thermal ALD cycle Ru(chd)(CO)3 / purge / O3 / purge for Ru on Ru(10-15), doses: 10 Pa for 2 s then 100 Pa for 10 s, with 5 s purges, chd: 1,3-cyclohexadiene | a mean-field microkinetic model on rev-vdW-DF2 (worse than guessing on published processes) (remark: this model missed its lab check; every site acts as a step edge in the model; the precursor already loosens a ligand as it lands; the model has no sink for the precursor's carbon, so any that stays limits growth; saturation is unsure, as dense layers rebuild the surface; no growth of Ru, with solid RuO2 favoured; that may be false, as this functional puts deposition too far uphill) | net Ru gain per ALD cycle at a substrate temperature of 100 °C 0.00 atoms/nm²